Simulation summary

Hg1 Np1 S2 in P-3m1 / r²SCAN+rVV10 / electron effective mass: 3.90 electron masses
C16H14BaO8 in C2/c / r²SCAN+rVV10 / electron effective mass: 16.00 electron masses